## gaseous SnCl2(OH2)⁺, doublet, cation of: aquadichlorotin
ωB97X-D3(BJ) results
Hirshfeld charge on the Sn atom: 0.75 e
Hirshfeld charge on each Cl atom: -0.04 e
Hirshfeld charge on the aqua ligand: 0.34 e
Hirshfeld spin population on the Sn atom: 0.57
Hirshfeld spin population on each Cl atom: 0.20
Hirshfeld spin population on the aqua ligand: 0.03

## gaseous SnMe(vinyl), name: methyl(vinyl)tin
ωB97X-D3(BJ) results
Hirshfeld charge on the Sn atom: 0.35 e
Hirshfeld charge on the methyl ligand: -0.17 e
Hirshfeld charge on the vinyl ligand: -0.18 e

## gaseous SnF4(C2H4)⁻, doublet, anion of: (ethylene)tetrafluorotin
ωB97X-D3(BJ) results
Hirshfeld charge on the Sn atom: 0.63 e
least positive Hirshfeld charge on one F atom: -0.38 e
most positive Hirshfeld charge on one F atom: -0.34 e
Hirshfeld charge on the ethylene ligand: -0.19 e
Hirshfeld spin population on the Sn atom: 0.10
lowest Hirshfeld spin population on one F atom: 0.00

## gaseous SnCl3(OiPr)⁺, doublet, cation of: trichloro(isopropoxo)tin
ωB97X-D3(BJ) results
remark: the ion is at best metastable
Hirshfeld charge on the Sn atom: 0.69 e
least positive Hirshfeld charge on one Cl atom: -0.06 e
most positive Hirshfeld charge on one Cl atom: -0.04 e
Hirshfeld charge on the isopropoxo ligand: 0.47 e
Hirshfeld spin population on the Sn atom: 0.01
lowest Hirshfeld spin population on one Cl atom: 0.00

## gaseous SnMe3I⁺, doublet, cation of: iodotrimethyltin
ωB97X-D3(BJ) results
Hirshfeld charge on the Sn atom: 0.60 e
Hirshfeld charge on each methyl ligand: 0.00 e
Hirshfeld charge on the I atom: 0.40 e
Hirshfeld spin population on the Sn atom: 0.02
Hirshfeld spin population on each methyl ligand: 0.03
Hirshfeld spin population on the I atom: 0.95

## gaseous Sn(O2CH)⁻, triplet, rearranged, anion of: (formato)tin
ωB97X-D3(BJ) results
Hirshfeld charge on the Sn atom: -0.42 e
Hirshfeld spin population on the Sn atom: 1.90

## gaseous SnHMe⁻, doublet, anion of: hydrido(methyl)tin
ωB97X-D3(BJ) results
Hirshfeld charge on the Sn atom: -0.45 e
Hirshfeld charge on the lone H on the central Sn: -0.20 e
Hirshfeld charge on the methyl ligand: -0.34 e
Hirshfeld spin population on the Sn atom: 0.91
Hirshfeld spin population on the lone H on the central Sn: 0.02
Hirshfeld spin population on the methyl ligand: 0.07

## gaseous Sn(vinyl)2⁺, doublet, cation of: divinyltin
ωB97X-D3(BJ) results
Hirshfeld charge on the Sn atom: 0.80 e
Hirshfeld charge on each vinyl ligand: 0.10 e
Hirshfeld spin population on the Sn atom: 0.66
Hirshfeld spin population on each vinyl ligand: 0.17

## gaseous Sn(NH2)2, name: diamidotin
ωB97X-D3(BJ) results
Hirshfeld charge on the Sn atom: 0.37 e
Hirshfeld charge on each amido ligand: -0.19 e

## gaseous SnF(OH)⁺, doublet, cation of: fluoro(hydroxo)tin
ωB97X-D3(BJ) results
Hirshfeld charge on the Sn atom: 1.15 e
Hirshfeld charge on the F atom: -0.18 e
Hirshfeld charge on the hydroxo ligand: 0.03 e
Hirshfeld spin population on the Sn atom: 0.52
Hirshfeld spin population on the F atom: 0.14
Hirshfeld spin population on the hydroxo ligand: 0.35

## gaseous SnH2(vinyl)⁺, singlet, cation of: dihydrido(vinyl)tin
ωB97X-D3(BJ) results
Hirshfeld charge on the Sn atom: 0.87 e
Hirshfeld charge on each lone H on the central Sn: 0.00 e
Hirshfeld charge on the vinyl ligand: 0.13 e

## gaseous SnCl2(AsH3), name: (arsine)dichlorotin
ωB97X-D3(BJ) results
Hirshfeld charge on the Sn atom: 0.32 e
Hirshfeld charge on each Cl atom: -0.28 e
Hirshfeld charge on the arsine ligand: 0.24 e

## gaseous SnCl2I⁺, singlet, cation of: dichloroiodotin
ωB97X-D3(BJ) results
Hirshfeld charge on the Sn atom: 0.74 e
Hirshfeld charge on each Cl atom: 0.01 e
Hirshfeld charge on the I atom: 0.24 e

## gaseous SnH2Et2⁺, doublet, cation of: diethyldihydridotin
ωB97X-D3(BJ) results
Hirshfeld charge on the Sn atom: 0.63 e
Hirshfeld charge on each lone H on the central Sn: -0.04 e
least positive Hirshfeld charge on one ethyl ligand: 0.08 e
most positive Hirshfeld charge on one ethyl ligand: 0.37 e
Hirshfeld spin population on the Sn atom: 0.20
Hirshfeld spin population on each lone H on the central Sn: 0.01

## gaseous SnCl2(NMe3)⁻, doublet, in loosely held pieces, anion of: dichloro(trimethylamine)tin
ωB97X-D3(BJ) results
Hirshfeld charge on the Sn atom: -0.12 e
Hirshfeld charge on each Cl atom: -0.39 e
Hirshfeld spin population on the Sn atom: 0.87
Hirshfeld spin population on each Cl atom: 0.06

## gaseous SnH(NH2)⁺, doublet, cation of: amidohydridotin
ωB97X-D3(BJ) results
Hirshfeld charge on the Sn atom: 0.91 e
Hirshfeld charge on the lone H on the central Sn: 0.04 e
Hirshfeld charge on the amido ligand: 0.05 e
Hirshfeld spin population on the Sn atom: 0.72
Hirshfeld spin population on the lone H on the central Sn: 0.20
Hirshfeld spin population on the amido ligand: 0.08